DFT results

At the PET-MAD-S 1.6 (machine-learned potential) level, WC-type HfS (space group P-6m2) (-2.4% biaxial strain in the (11-20) plane) shows a volume of 16.6 Å³/atom.

At the TASK level, SnAu₄La (space group P6/mmm, No. 191) shows a density of states within about 0.2 eV of the Fermi energy of 0.405 states/eV per atom.

According to PBEsol, Ta3WCN3 (space group Pm) (remark: without LO-TO splitting) has a highest phonon wavenumber at q = 0 (without LO–TO splitting) of 716 cm-1.

According to HSE06+D3(BJ), PtZr₂S₃Se₃ (space group P3m1, No. 156) has a calculated direct gap E_g,dir of 1.326 eV, a harmonic mean of the directional hole effective masses of 0.530 m0, a G_Hill of 36.14 GPa, a VRH-averaged elastic modulus E of 87.67 GPa, an elastic stiffness coefficient c11 of 159.5 GPa and an elastic stiffness coefficient c12 of 36.58 GPa.

According to r2SCAN, AuPtRhSc (space group Pmmm, No. 47) (remark: without LO-TO splitting) has a highest phonon wavenumber at q = 0 (without LO–TO splitting) of 228 cm-1.

At the PBEsol level, 33R-SiC (biaxial ε_∥ = -1.5%, (0001) plane) shows a static ε_r of 10.5. In experiments on unstrained SiC (hexagonal, P63mc), the static permittivity is 10 (300 K).

According to MACE-MPA-0 (machine-learned potential), NiRhW₆ (space group Pm3̄, No. 200) has a bulk modulus B of 286 GPa.

At the optB88-vdW level, MgVPO2F8 (space group Cm) (remark: doubtful: it includes the strain energy of another functional's geometry) shows a formation energy per atom of -2.81 eV/atom.

According to r2SCAN, Ga₂ZnPdY (space group I4̄m2, No. 119) has a bulk resistivity at room temperature of 21.8 micro-ohm cm.

At the MACE-MPA-0 (machine-learned potential) level, Nb₄Ta₂C₃N₃ (space group P3m1, No. 156) shows an elastic stiffness coefficient c44 of 133.9 GPa, a Poisson's ratio (Voigt–Reuss–Hill average) of 0.302, a v_L (polycrystal) of 7.137 km s⁻¹, an aggregate shear-wave velocity V_S of 3.803 km s⁻¹ and a Debye temperature from elastic constants of 567.2 K.

According to optB86b-vdW, Zn₃Hg₂S₂Se₃ (space group R3m, No. 160) (remark: doubtful: it includes the strain energy of another functional's geometry) has a formation energy per atom of -0.48 eV/atom.

At the PET-OMat-S (machine-learned potential) level, TaAg₃S₂Te₂ (space group C2, No. 5) (remark: without LO-TO splitting) shows a highest phonon wavenumber at q = 0 (without LO–TO splitting) of 382 cm-1.

At the r2SCAN level, Rh₂Nb (space group Cmcm, No. 63) shows a crystallographic density D_x of 11.03 g/cm3, a mean nearest-neighbour (NN) spacing of 2.701 angstrom, an a-axis length of 2.887 angstrom, a unit-cell parameter b of 14.14 angstrom, a c-axis lattice parameter of 4.409 angstrom and a mean bond length between the Nb site and its 12 nearest neighbours of 2.769 angstrom.

At the rVV10 level, AlInS₃ (space group C2/m, No. 12) shows a lowest Γ-point phonon frequency excluding acoustic modes (imaginary reported as negative) of 47.35 cm-1.

At the LDA level, WC-type ZrS (biaxial ε_∥ = -1%, (101̄0) plane) (remark: without LO-TO splitting) shows a highest phonon wavenumber at q = 0 (without LO–TO splitting) of 350 cm-1.

According to PBEsol, Tl2O6BrCl (space group R3m) has an aggregate shear-wave velocity V_S of 1.290 km s⁻¹ and a Debye temperature from elastic constants of 165.1 K.

According to PBEsol, Mg₂SbN (space group R3̄m, No. 166) (remark: without LO-TO splitting) has a highest phonon wavenumber at q = 0 (without LO–TO splitting) of 482 cm-1.

At the r2SCAN-L level, Mo₂Ti₃ (space group R3̄m, No. 166) (biaxial ε_∥ = +2%, (0001) plane) shows a density of states within about 0.2 eV of the Fermi energy of 1.301 states/eV per atom, a total energy per atom referenced to zero strain of 10.62 meV/atom and an average in-plane stress (tensile positive) of 5.487 GPa.

At the r2SCAN level, α-quartz SiO2 (space group P3221) shows a lowest Γ-point phonon frequency excluding acoustic modes (imaginary reported as negative) of 129.2 cm-1, a mean clamped-ion dielectric constant of 2.383, an isotropically averaged refractive index n(λ → ∞) of 1.544 and a birefringence Δn (n_e − n_o) of 0.009. Experimentally, SiO2 (P3221) has an electronic permittivity of 2.4 (α-quartz), a refractive index of 1.55 (quartz, visible range) and a size of the birefringence of 0.009 (quartz, approximate value).

According to MACE-MPA-0 (machine-learned potential), Ca2MgO3 (space group P-3m1) (remark: without LO-TO splitting) has a highest phonon wavenumber at q = 0 (without LO–TO splitting) of 545 cm-1.

According to HSE06, Zr4CO3 (space group P2/m) has a density of states within about 0.2 eV of the Fermi energy of 0.271 states/eV per atom.

According to r2SCAN+rVV10, SnTiTe₄ (space group P3m1, No. 156) (biaxial ε_∥ = +1.5%, (0001) plane) has an a-axis length of 4.032 angstrom, a c-axis lattice parameter of 13.12 angstrom, a crystallographic density D_x of 6.083 g/cm3, a mean nearest-neighbour (NN) spacing of 2.870 angstrom, a minimum first-shell coordination distance d_min of Te of 2.813 angstrom and a maximum distance from Te to its first-shell neighbors of 2.930 angstrom.

According to PBEsol, ZnNaCs₂F₆ (space group Fm3̄m, No. 225) (pressurized to 4 GPa) has a lowest Γ-point phonon frequency excluding acoustic modes (imaginary reported as negative) of 84.37 cm-1.

According to HSE06+BSE, KBSiS₄ (space group I4̄, No. 82) has a ground-state direct-exciton binding energy of 0.530 eV, an excitation energy of the lowest-lying bright excitonic state of 4.201 eV and a refractive index n at 589 nm with electron-hole interaction of 2.439.

At the HISS level, Al₃In₃P₂Sb₄ (space group P3m1, No. 156) (pressurized to 6 GPa) shows a volume of 26.3 Å³/atom.

At the PET-MAD-S 1.6 (machine-learned potential) level, GaAl₈ (space group I4/mmm, No. 139) shows a lowest Γ-point phonon frequency excluding acoustic modes (imaginary reported as negative) of 92.64 cm-1.

According to r2SCAN+SOC, Ga₂ZnCuBa (space group I4̄m2, No. 119) (lattice parameters set to BaAuZnGa₂ values) has a calculated band gap of 0.00 eV.

At the PET-OMat-S (machine-learned potential) level, MoSc₂Si₅ (space group I4mm, No. 107) shows a formation energy per atom of -0.26 eV/atom.

At the r2SCAN+SOC level, Sn₄NiPd (space group P4/mmm, No. 123) (lattice parameters set to PdAuSn₄ values) shows a density of states within about 0.2 eV of the Fermi energy of 0.477 states/eV per atom.

At the WC level, Ni3Ge (space group P63/mmc) shows a density of states within about 0.2 eV of the Fermi energy of 0.668 states/eV per atom.

According to r2SCAN, NaGaBr3 (space group C2/m) has a lowest Γ-point phonon frequency excluding acoustic modes (imaginary reported as negative) of 14.40 cm-1, a mean clamped-ion dielectric constant of 2.865 and an isotropically averaged refractive index n(λ → ∞) of 1.692.

At the r2SCAN level, ZnLa₂BaTe₅ (space group I4/mcm, No. 140) shows a volume of 33.6 Å³/atom.